DFT results

Task: estimate the ωB97M-V//ωB97X-D3(BJ) result for gaseous TiF(NMe2) (name: (dimethylamido)fluorotitanium) (remark: the singlet is spin-contaminated, so the true gap is probably about twice this).
Answer: ΔE(triplet → singlet) excluding zero-point energy 0.30 eV

Task: estimate the B2GP-PLYP-D3(BJ)//ωB97X-D3(BJ) result for gaseous Sn(OMe)⁻ (triplet, anion of: methoxotin) (remark: the singlet is spin-contaminated, so the true gap is probably about twice this).
Answer: ΔE(triplet → singlet) excluding zero-point energy 0.21 eV

Q: What does PBE0-D3(BJ)//ωB97X-D3(BJ) give for gaseous MoO2I⁻ (triplet, anion of: iododioxomolybdenum) (remark: the singlet is spin-contaminated, so the true gap may differ much)?
A: The ΔE(triplet → singlet) excluding zero-point energy is 0.19 eV.

Task: estimate the B2GP-PLYP-D3(BJ)//ωB97X-D3(BJ) result for gaseous BN (name: boron mononitride) (remark: the singlet is spin-contaminated, so the true gap is probably about twice this).
Answer: ΔE(triplet → singlet) excluding zero-point energy 0.20 eV

Task: estimate the B2GP-PLYP-D3(BJ)//ωB97X-D3(BJ) result for gaseous ReOF2⁺ (triplet, cation of: difluorooxorhenium) (remark: the singlet is spin-contaminated, so the true gap may differ much; a ground state's spin is unsure).
Answer: ΔE(triplet → singlet) excluding zero-point energy -0.04 eV

Q: What does PBE0-D3(BJ)//ωB97X-D3(BJ) give for gaseous MoBr4 (name: molybdenum tetrabromide) (remark: the singlet is spin-contaminated, so the true gap is probably about twice this)?
A: The ΔE(triplet → singlet) excluding zero-point energy is 0.35 eV.

Q: What does ωB97M-V//ωB97X-D3(BJ) give for gaseous RhCl(OH)⁻ (triplet, anion of: chloro(hydroxo)rhodium) (remark: the singlet is spin-contaminated, so the true gap is probably about twice this)?
A: The ΔE(triplet → singlet) excluding zero-point energy is 0.31 eV.

Q: What does r²SCAN-D4//ωB97X-D3(BJ) give for gaseous RhO(OH) (name: hydroxooxorhodium) (remark: the singlet is spin-contaminated, so the true gap is probably about twice this)?
A: The ΔE(triplet → singlet) excluding zero-point energy is 0.13 eV.